Computed values

At the rev-vdW-DF2 level, the reaction TiO* → Ti* + O* on N/Ti-terminated TiN(100) (remark: this method puts whole depositions too far uphill) shows a ΔE_rxn (species adsorbed separately) of 2.18 eV.